transition-state theory on HSE06-D3(BJ)//r²SCAN+rVV10 gives the reaction O-[C4H12NSi]* + AlMe3 → O-AlMe2* + [C4H12NSi]Me (AlMe3 = trimethylaluminium) at a full inhibitor layer of bis(dimethylamino)dimethylsilane (bound by SiMe2(NMe2)2 + H* → SiC4H12N* + C2H7N; 2.1 per nm²) on amorphous SiO2 with 4.1 OH per nm² (1.45 nm² cell, gas at 10 Pa) (remark: not checked against measurements; one patch of a glass that a learned potential made; the slab has a lower form; with estimated vibrations) a lg(k/s⁻¹) for the reaction starting from the adsorbed state, 250 °C of -6.0.